Calculated properties

Task: estimate the DFT-r2SCAN result for NaMn5S8 in P1, triclinic.
Answer: electron mass 25° off the [1−1−1] direction 1.2 m₀, electron mass 29° off the [110] direction 1.5 m₀ and conduction-band effective mass at 16° from the c axis 3.6 m₀